Simulation summary

crystal, space group, case, theory, remark, result
YScCu, Pnma, "(101) surface, ending in YCu over Y", DFT (r2SCAN), -, azimuthally averaged tensile surface stress 1.3 N/m
Cu1 Fe1 Mn1 S4(100), "P4122, No. 91", "outermost layer 2 S, subsurface 2 Fe", DFT (r2SCAN), -, E_vac − E_F 5.7 eV
Lu1 Pt2 Si1, "Pnma, No. 62", isolated Cu impurity, DFT (r2SCAN), it replaces Si, ΔH_soln (at solute saturation) 0.27 eV; volume change 0.8 Å³ per solute atom
ordered CuGaTe0.5S1.5, "C2, No. 5", "H_{i}, growth conditions giving the lowest defect formation energy", r2SCAN with HSE06 band edges, further charges may be stable, midgap formation energy 1.81 eV